Compound	Space group	Case	Theory	Calculated bandgap energy [eV]
BiCaPd(110) surface	F-43m, No. 216	film thickness 9.5 Å	DFT (PBEsol)	0.00
BaCoO8V2(10-10) surface	P-3, No. 147	film thickness 13.4 Å	HSE06 hybrid DFT	2.47
KPZn	-	slab cut parallel to the (11-20) plane, thickness of about 8 Å, with substitution of the outermost K by Cs	HSE06 hybrid DFT	1.96
PbYb(101) surface	P4/mmm, No. 123	film thickness 5.5 Å	HSE06 hybrid DFT	0.00
Au3La	P63/mmc, No. 194	-	HSEsol	0.00
CoSiV	R-3m, No. 166	-	HSE06 hybrid DFT	0.56
AgAsIn2Se2(100) surface	I-4m2, No. 119	film thickness 10.7 Å	HSE06 hybrid DFT	0.19
IrMgRuTa(110) surface	F-43m, No. 216	film thickness 15.4 Å	HSE06 hybrid DFT	0.00
Ir3MgY3Zn2(010) surface	Amm2, No. 38	film thickness 18.3 Å	DFT (PBEsol)	0.00
AgO7SSeTa	Ama2, No. 40	-	HSE12	4.29
Mn2Rh3Sb(10-10) surface	P-3m1, No. 164	film thickness 15.0 Å	HSE06 hybrid DFT	0.00
GaNiRuV(100) surface	I-4m2, No. 119	film thickness 3.8 Å	HSE06 hybrid DFT	0.00